crystal & symmetry & functional & remark & result \\
\hline
Y3LuZr2P6 & Amm2 & PET-OMat-S (machine-learned potential) & - & Hill-averaged shear modulus G_H 63.40 GPa; VRH-averaged elastic modulus E 156.1 GPa; maximum zone-centre phonon frequency ω_max of the modelled cell 324.6 1/cm; enthalpy of mixing ΔH_mix from the I4/mmm end members Y2ZrP3 and Lu2ZrP3 2.639 meV per atom; Hill-averaged Poisson ratio 0.231; longitudinal acoustic velocity (polycrystalline average) 5.811 km/s \\
In2Al3P4Sb & #8 & MACE-MPA-0 (machine-learned potential) & - & Hill-averaged shear modulus G_H 33.66 GPa; VRH-averaged elastic modulus E 88.12 GPa; Hill-averaged Poisson ratio 0.309; empirical-model Hv 5.083 GPa; longitudinal acoustic velocity (polycrystalline average) 5.663 km/s; transverse sound velocity v_t of the polycrystalline aggregate 2.978 km/s \\
KGeAs & R3m & PET-OMat-S (machine-learned potential) & - & Hill-averaged shear modulus G_H 18.80 GPa; VRH-averaged elastic modulus E 46.33 GPa; second-order elastic constant C11 60.63 GPa; second-order elastic constant C12 15.75 GPa; second-order elastic constant C13 13.41 GPa; second-order elastic constant C33 53.84 GPa \\
ScLiGa2 & #166 & PET-MAD-S 1.6 (machine-learned potential) & - & Hill-averaged shear modulus G_H 47.69 GPa; VRH-averaged elastic modulus E 114.4 GPa; second-order elastic constant C11 128.7 GPa; second-order elastic constant C12 15.78 GPa; second-order elastic constant C13 43.80 GPa; second-order elastic constant C33 106.8 GPa \\
Sr4Ag2N & #139 & PET-OMat-S (machine-learned potential) & - & Hill-averaged shear modulus G_H 10.81 GPa; VRH-averaged elastic modulus E 28.80 GPa; second-order elastic constant C11 57.39 GPa; second-order elastic constant C12 12.60 GPa; second-order elastic constant C13 17.32 GPa; second-order elastic constant C33 49.09 GPa \\
Sc3Cu2Zn & #123 & PET-OMat-S (machine-learned potential) & - & Hill-averaged shear modulus G_H 39.48 GPa; VRH-averaged elastic modulus E 101.6 GPa; second-order elastic constant C11 117.2 GPa; second-order elastic constant C12 61.61 GPa; second-order elastic constant C13 62.05 GPa; second-order elastic constant C33 109.5 GPa \\
Sn2SiGe & #44 & PET-MAD-S 1.6 (machine-learned potential) & - & Hill-averaged shear modulus G_H 30.24 GPa; VRH-averaged elastic modulus E 76.37 GPa; maximum zone-centre phonon frequency ω_max of the modelled cell 358.6 1/cm; enthalpy of mixing ΔH_mix from the P-6m2 end members SnGe and SnSi 3.543 meV per atom; Hill-averaged Poisson ratio 0.263; empirical-model Hv 4.567 GPa \\
TaNbAsP & Pmm2 & SevenNet-l3i5 (machine-learned potential) & - & Hill-averaged shear modulus G_H 84.56 GPa; VRH-averaged elastic modulus E 220.3 GPa; Hill-averaged Poisson ratio 0.302; longitudinal acoustic velocity (polycrystalline average) 5.671 km/s; transverse sound velocity v_t of the polycrystalline aggregate 3.018 km/s; Debye characteristic temperature from elastic data 390.6 K \\
Sc3Pt2Al & #71 & MACE-MPA-0 (machine-learned potential) & - & Hill-averaged shear modulus G_H 39.58 GPa; VRH-averaged elastic modulus E 105.7 GPa; Hill-averaged Poisson ratio 0.336; longitudinal acoustic velocity (polycrystalline average) 4.484 km/s; transverse sound velocity v_t of the polycrystalline aggregate 2.230 km/s; Debye characteristic temperature from elastic data 278.2 K \\
NaLiCuPS4 & #82 & DFT (PBEsol) & - & Hill-averaged shear modulus G_H 14.92 GPa; VRH-averaged elastic modulus E 40.06 GPa; second-order elastic constant C11 74.25 GPa; second-order elastic constant C12 36.78 GPa; second-order elastic constant C13 37.61 GPa; second-order elastic constant C33 39.28 GPa \\
Zr2Ge & #129 & PET-MAD-S 1.6 (machine-learned potential) & - & Hill-averaged shear modulus G_H 39.42 GPa; VRH-averaged elastic modulus E 105.2 GPa; second-order elastic constant C11 124.7 GPa; second-order elastic constant C12 100.1 GPa; second-order elastic constant C13 75.05 GPa; second-order elastic constant C33 213.7 GPa \\
Ge4SSe2Te & #65 & SevenNet-0 (machine-learned potential) & - & Hill-averaged shear modulus G_H 36.80 GPa; VRH-averaged elastic modulus E 91.88 GPa; Hill-averaged Poisson ratio 0.248; longitudinal acoustic velocity (polycrystalline average) 4.513 km/s; transverse sound velocity v_t of the polycrystalline aggregate 2.611 km/s; Debye characteristic temperature from elastic data 301.7 K \\
OsInO4 & #14 & DFT (r2SCAN) & doubtful & Hill-averaged shear modulus G_H 82.35 GPa; VRH-averaged elastic modulus E 218.3 GPa; Hill-averaged Poisson ratio 0.325; longitudinal acoustic velocity (polycrystalline average) 6.075 km/s; transverse sound velocity v_t of the polycrystalline aggregate 3.090 km/s; Debye characteristic temperature from elastic data 452.3 K \\
InAl4P4As & #160 & GFN1-xTB (tight binding) & - & Hill-averaged shear modulus G_H 31.24 GPa; VRH-averaged elastic modulus E 81.33 GPa; second-order elastic constant C11 114.8 GPa; second-order elastic constant C12 48.19 GPa; second-order elastic constant C13 40.51 GPa; second-order elastic constant C33 127.4 GPa \\
CaZnSiTe4 & #82 & AM05 & - & Hill-averaged shear modulus G_H 9.60 GPa; VRH-averaged elastic modulus E 24.40 GPa; maximum zone-centre phonon frequency ω_max of the modelled cell 371.2 1/cm; Hill-averaged Poisson ratio 0.271; longitudinal acoustic velocity (polycrystalline average) 2.537 km/s; transverse sound velocity v_t of the polycrystalline aggregate 1.421 km/s \\
Zr3TiPd2 & Amm2 & PET-OMat-S (machine-learned potential) & - & Hill-averaged shear modulus G_H 38.52 GPa; VRH-averaged elastic modulus E 104.3 GPa; maximum zone-centre phonon frequency ω_max of the modelled cell 222.9 1/cm; enthalpy of mixing ΔH_mix from the I4/mmm end members Zr2Pd and Ti2Pd 21.45 meV per atom; Hill-averaged Poisson ratio 0.353; longitudinal acoustic velocity (polycrystalline average) 4.696 km/s \\
V3Au5 & #38 & PET-OMat-S (machine-learned potential) & - & Hill-averaged shear modulus G_H 43.50 GPa; VRH-averaged elastic modulus E 117.4 GPa; Hill-averaged Poisson ratio 0.349; longitudinal acoustic velocity (polycrystalline average) 3.646 km/s; transverse sound velocity v_t of the polycrystalline aggregate 1.756 km/s; Debye characteristic temperature from elastic data 229.7 K \\
SrCaNBr & #10 & DFT (PBEsol) & - & Hill-averaged shear modulus G_H 33.38 GPa; VRH-averaged elastic modulus E 83.12 GPa; maximum zone-centre phonon frequency ω_max of the modelled cell 431.1 1/cm; enthalpy of mixing ΔH_mix from the R-3m end members Sr2NBr and Ca2NBr 24.90 meV per atom; Hill-averaged Poisson ratio 0.245; longitudinal acoustic velocity (polycrystalline average) 4.868 km/s \\
TaVGe2Si2 & #12 & MACE-MPA-0 (machine-learned potential) & - & Hill-averaged shear modulus G_H 103.3 GPa; VRH-averaged elastic modulus E 254.7 GPa; Hill-averaged Poisson ratio 0.233; longitudinal acoustic velocity (polycrystalline average) 6.031 km/s; transverse sound velocity v_t of the polycrystalline aggregate 3.557 km/s; Debye characteristic temperature from elastic data 479.1 K \\
GeSSe & #24 & PET-MAD-S 1.6 (machine-learned potential) & - & Hill-averaged shear modulus G_H 14.97 GPa; VRH-averaged elastic modulus E 36.73 GPa; Hill-averaged Poisson ratio 0.227; longitudinal acoustic velocity (polycrystalline average) 3.303 km/s; transverse sound velocity v_t of the polycrystalline aggregate 1.964 km/s; Debye characteristic temperature from elastic data 218.0 K \\
SrCaAgBi & #216 & DFT (PBEsol) & - & Hill-averaged shear modulus G_H 22.98 GPa; VRH-averaged elastic modulus E 57.56 GPa; second-order elastic constant C11 72.73 GPa; second-order elastic constant C12 21.76 GPa; second-order elastic constant C44 21.45 GPa; Hill-averaged Poisson ratio 0.252 \\
Mg2AuAg & P4/mmm & PET-OMAD-S (machine-learned potential) & - & Hill-averaged shear modulus G_H 30.33 GPa; VRH-averaged elastic modulus E 80.38 GPa; total energy with respect to the Fm-3m structure 9.61 meV per atom; Hill-averaged Poisson ratio 0.325; longitudinal acoustic velocity (polycrystalline average) 3.727 km/s; transverse sound velocity v_t of the polycrystalline aggregate 1.897 km/s \\
KNaMgSiS4 & #23 & DFT (PBEsol) & doubtful: the cell is unstable against strain in DFT & Hill-averaged shear modulus G_H 11.81 GPa; VRH-averaged elastic modulus E 31.51 GPa; Hill-averaged Poisson ratio 0.334; longitudinal acoustic velocity (polycrystalline average) 4.479 km/s; transverse sound velocity v_t of the polycrystalline aggregate 2.237 km/s; Debye characteristic temperature from elastic data 269.4 K \\
FrRuCl4F2 & #2 & DFT (PBEsol) & not the ground state & Hill-averaged shear modulus G_H 3.23 GPa; VRH-averaged elastic modulus E 8.34 GPa; maximum zone-centre phonon frequency ω_max of the modelled cell 601.0 1/cm; maximum spin magnetic moment on a single atom 1.545 μB; Hill-averaged Poisson ratio 0.292; longitudinal acoustic velocity (polycrystalline average) 1.644 km/s \\
Mo5Pt3 & #65 & PET-MAD-S 1.6 (machine-learned potential) & - & Hill-averaged shear modulus G_H 123.1 GPa; VRH-averaged elastic modulus E 319.1 GPa; Hill-averaged Poisson ratio 0.296; longitudinal acoustic velocity (polycrystalline average) 5.402 km/s; transverse sound velocity v_t of the polycrystalline aggregate 2.909 km/s; Debye characteristic temperature from elastic data 390.4 K \\
pyrite-type PbO2 & Pa-3 & DFT (PBEsol) & - & Hill-averaged shear modulus G_H 59.31 GPa; VRH-averaged elastic modulus E 157.3 GPa; second-order elastic constant C11 215.3 GPa; second-order elastic constant C12 118.2 GPa; second-order elastic constant C44 67.78 GPa; Hill-averaged Poisson ratio 0.326 \\
K2AuH & #166 & DFT (PBEsol) & - & Hill-averaged shear modulus G_H 6.38 GPa; VRH-averaged elastic modulus E 16.47 GPa; second-order elastic constant C11 17.49 GPa; second-order elastic constant C12 8.32 GPa; second-order elastic constant C13 10.59 GPa \\
MgTiCu4 & #216 & PET-MAD-S 1.6 (machine-learned potential) & - & Hill-averaged shear modulus G_H 54.85 GPa; VRH-averaged elastic modulus E 142.7 GPa; second-order elastic constant C11 168.7 GPa; second-order elastic constant C12 95.09 GPa; second-order elastic constant C44 71.64 GPa; Hill-averaged Poisson ratio 0.301 \\
AgNaSn2F6 & #146 & SevenNet-0 (machine-learned potential) & - & Hill-averaged shear modulus G_H 4.36 GPa; VRH-averaged elastic modulus E 12.16 GPa; second-order elastic constant C11 41.72 GPa; second-order elastic constant C12 31.18 GPa; second-order elastic constant C13 10.82 GPa; second-order elastic constant C33 16.55 GPa \\
Ta2Ni3Ir & #166 & SevenNet-l3i5 (machine-learned potential) & - & Hill-averaged shear modulus G_H 69.06 GPa; VRH-averaged elastic modulus E 189.1 GPa; second-order elastic constant C11 399.1 GPa; second-order elastic constant C12 223.9 GPa; second-order elastic constant C13 204.6 GPa; second-order elastic constant C33 230.4 GPa \\
HfAg2 & #191 & PET-OMat-S (machine-learned potential) & - & Hill-averaged shear modulus G_H 38.91 GPa; VRH-averaged elastic modulus E 103.7 GPa; second-order elastic constant C11 173.0 GPa; second-order elastic constant C12 84.78 GPa; second-order elastic constant C13 50.27 GPa; second-order elastic constant C33 211.4 GPa \\
MgScNO & #123 & DFT (PBEsol) & - & Hill-averaged shear modulus G_H 142.2 GPa; VRH-averaged elastic modulus E 339.9 GPa; second-order elastic constant C11 381.1 GPa; second-order elastic constant C12 71.50 GPa; second-order elastic constant C13 102.8 GPa \\